Crystal  Symmetry  Theory  Result
monoclinic lanthanum copper carbide LaCuC  #12  DFT (r2SCAN)  2p orbital population per C atom (occupied states) 3.0; centre of gravity of the occupied C 2p states with respect to the Fermi energy -4.36 eV
Ca4InAl  C2/c  DFT (r2SCAN)  5s orbital population per In atom (occupied states) 1.6; centre of gravity of the occupied In 5s states with respect to the Fermi energy -5.17 eV; 5p orbital population per In atom (occupied states) 3.8; centre of gravity of the occupied In 5p states with respect to the Fermi energy -1.04 eV; 3p orbital population per Al atom (occupied states) 3.2; centre of gravity of the occupied Al 3p states with respect to the Fermi energy -1.47 eV
cubic platinum tin germanide PtSnGe  #216  DFT (r2SCAN)  4s orbital population per Ge atom (occupied states) 1.6; centre of gravity of the occupied Ge 4s states with respect to the Fermi energy -8.60 eV; 4p orbital population per Ge atom (occupied states) 2.6; centre of gravity of the occupied Ge 4p states with respect to the Fermi energy -4.12 eV
TlAgHgF6  P42nm  DFT (r2SCAN)  5d orbital population per Hg atom (occupied states) 9.9; centre of gravity of the occupied Hg 5d states with respect to the Fermi energy -5.31 eV; 2p orbital population per F atom (occupied states) 5.6; centre of gravity of the occupied F 2p states with respect to the Fermi energy -4.07 eV
tetragonal cesium cobalt osmium phosphide CsCoOsP₂  #119  DFT (r2SCAN)  5p orbital population per Cs atom (occupied states) 6.0; centre of gravity of the occupied Cs 5p states with respect to the Fermi energy -9.49 eV; 3d orbital population per Co atom (occupied states) 8.0; centre of gravity of the occupied Co 3d states with respect to the Fermi energy -1.62 eV; 5d orbital population per Os atom (occupied states) 7.2; centre of gravity of the occupied Os 5d states with respect to the Fermi energy -3.29 eV
triclinic C₁₂H₁₃O₉Rb  #2  r2SCAN+rVV10  2p orbital population per O atom (occupied states) 4.7; DOS-weighted average of E − E_VBM over occupied O 2p states -3.90 eV
Ca3Fe2O7  Cmc21  r2SCAN+U  3d orbital population per Fe atom (occupied states) 5.6; centre of gravity of the occupied Fe 3d states with respect to the Fermi energy -6.10 eV; 2p orbital population per O atom (occupied states) 5.2; centre of gravity of the occupied O 2p states with respect to the Fermi energy -2.71 eV
monoclinic La₃BiPO  #11  r2SCAN+rVV10  6p orbital population per Bi atom (occupied states) 3.8; centre of gravity of the occupied Bi 6p states with respect to the Fermi energy -2.04 eV; 3p orbital population per P atom (occupied states) 3.8; centre of gravity of the occupied P 3p states with respect to the Fermi energy -2.69 eV; 2p orbital population per O atom (occupied states) 4.7; centre of gravity of the occupied O 2p states with respect to the Fermi energy -5.07 eV
orthorhombic ScIrGa intermetallic  #62  DFT (r2SCAN)  3d orbital population per Sc atom (occupied states) 1.8; centre of gravity of the occupied Sc 3d states with respect to the Fermi energy -2.34 eV; 5d orbital population per Ir atom (occupied states) 8.1; centre of gravity of the occupied Ir 5d states with respect to the Fermi energy -2.73 eV; 4s orbital population per Ga atom (occupied states) 1.2; centre of gravity of the occupied Ga 4s states with respect to the Fermi energy -7.12 eV
monoclinic nickel scandium iodide NiSc₃I₃  #11  r2SCAN+rVV10  3d orbital population per Ni atom (occupied states) 8.7; centre of gravity of the occupied Ni 3d states with respect to the Fermi energy -2.54 eV; 3d orbital population per Sc atom (occupied states) 1.9; centre of gravity of the occupied Sc 3d states with respect to the Fermi energy -2.21 eV; 5p orbital population per I atom (occupied states) 5.4; centre of gravity of the occupied I 5p states with respect to the Fermi energy -4.64 eV
RbGaPaCl6  P-31c  r2SCAN+rVV10  4p orbital population per Rb atom (occupied states) 6.0; DOS-weighted average of E − E_VBM over occupied Rb 4p states -11.27 eV; 4s orbital population per Ga atom (occupied states) 2.0; DOS-weighted average of E − E_VBM over occupied Ga 4s states -4.43 eV; 4p orbital population per Ga atom (occupied states) 0.7; 6d orbital population per Pa atom (occupied states) 2.2
monoclinic barium cerium oxide Ba₃Ce₂O₆  #12  r2SCAN+U  2p orbital population per O atom (occupied states) 5.0; DOS-weighted average of E − E_VBM over occupied O 2p states -4.10 eV
cubic WFeSn intermetallic  #216  DFT (r2SCAN)  5p orbital population per Sn atom (occupied states) 3.0; DOS-weighted average of E − E_VBM over occupied Sn 5p states -3.27 eV
tetragonal barium gold gallium germanide BaAuGa₂Ge  #119  DFT (r2SCAN)  5p orbital population per Ba atom (occupied states) 5.9; centre of gravity of the occupied Ba 5p states with respect to the Fermi energy -13.55 eV; 5d orbital population per Au atom (occupied states) 9.6; centre of gravity of the occupied Au 5d states with respect to the Fermi energy -4.71 eV; 4s orbital population per Ga atom (occupied states) 1.3; centre of gravity of the occupied Ga 4s states with respect to the Fermi energy -6.39 eV
L12 Pt₃Ga  -  DFT (r2SCAN)  5d orbital population per Pt atom (occupied states) 8.9; centre of gravity of the occupied Pt 5d states with respect to the Fermi energy -3.43 eV; 4s orbital population per Ga atom (occupied states) 1.3; centre of gravity of the occupied Ga 4s states with respect to the Fermi energy -6.59 eV; 4p orbital population per Ga atom (occupied states) 2.1; centre of gravity of the occupied Ga 4p states with respect to the Fermi energy -4.92 eV
tetragonal rubidium sodium magnesium phosphide RbNaMg₂P₂  #99  r2SCAN+rVV10  4p orbital population per Rb atom (occupied states) 6.0; DOS-weighted average of E − E_VBM over occupied Rb 4p states -11.27 eV; 3p orbital population per P atom (occupied states) 4.9; DOS-weighted average of E − E_VBM over occupied P 3p states -1.36 eV
orthorhombic Mg₂PdCuGa₄ intermetallic  #38  DFT (r2SCAN)  4d orbital population per Pd atom (occupied states) 9.3; centre of gravity of the occupied Pd 4d states with respect to the Fermi energy -3.98 eV; 3d orbital population per Cu atom (occupied states) 9.7; centre of gravity of the occupied Cu 3d states with respect to the Fermi energy -3.81 eV; 4s orbital population per Ga atom (occupied states) 1.2; centre of gravity of the occupied Ga 4s states with respect to the Fermi energy -6.65 eV
monoclinic Ag₂S₂O₇  #12  DFT (r2SCAN)  4d orbital population per Ag atom (occupied states) 9.9; DOS-weighted average of E − E_VBM over occupied Ag 4d states -1.18 eV; 3p orbital population per S atom (occupied states) 1.1; DOS-weighted average of E − E_VBM over occupied S 3p states -7.02 eV; 2p orbital population per O atom (occupied states) 4.8; DOS-weighted average of E − E_VBM over occupied O 2p states -4.37 eV
monoclinic C₁₂H₁₆O₃S  #4  r2SCAN+rVV10  2p orbital population per C atom (occupied states) 2.9; DOS-weighted average of E − E_VBM over occupied C 2p states -4.85 eV; 1s orbital population per H atom (occupied states) 0.7; DOS-weighted average of E − E_VBM over occupied H 1s states -5.30 eV; 2p orbital population per O atom (occupied states) 4.6; DOS-weighted average of E − E_VBM over occupied O 2p states -3.34 eV
monoclinic Pd₄Pt₂Au₃ intermetallic  #12  DFT (r2SCAN)  4d orbital population per Pd atom (occupied states) 9.3; centre of gravity of the occupied Pd 4d states with respect to the Fermi energy -2.26 eV; 5d orbital population per Pt atom (occupied states) 9.0; centre of gravity of the occupied Pt 5d states with respect to the Fermi energy -2.68 eV; 5d orbital population per Au atom (occupied states) 9.7; centre of gravity of the occupied Au 5d states with respect to the Fermi energy -4.07 eV
TiCoRhAl  F-43m  DFT (r2SCAN)  3d orbital population per Ti atom (occupied states) 2.8; centre of gravity of the occupied Ti 3d states with respect to the Fermi energy -2.65 eV; 3d orbital population per Co atom (occupied states) 7.9; centre of gravity of the occupied Co 3d states with respect to the Fermi energy -2.32 eV; 4d orbital population per Rh atom (occupied states) 8.4; centre of gravity of the occupied Rh 4d states with respect to the Fermi energy -3.52 eV
hexagonal BaRhZn intermetallic  #187  DFT (r2SCAN)  5p orbital population per Ba atom (occupied states) 6.0; centre of gravity of the occupied Ba 5p states with respect to the Fermi energy -13.46 eV; 4d orbital population per Rh atom (occupied states) 9.0; centre of gravity of the occupied Rh 4d states with respect to the Fermi energy -1.53 eV; 3d orbital population per Zn atom (occupied states) 10; centre of gravity of the occupied Zn 3d states with respect to the Fermi energy -7.03 eV
hexagonal lanthanum iridium germanide LaIrGe  #194  DFT (r2SCAN)  4s orbital population per Ge atom (occupied states) 1.4; centre of gravity of the occupied Ge 4s states with respect to the Fermi energy -9.12 eV; 4p orbital population per Ge atom (occupied states) 2.8; centre of gravity of the occupied Ge 4p states with respect to the Fermi energy -3.19 eV
(NH4)4(CO3)(HCO3)2·H2O  Fmm2  r2SCAN+rVV10  2p orbital population per N atom (occupied states) 4.2; DOS-weighted average of E − E_VBM over occupied N 2p states -6.99 eV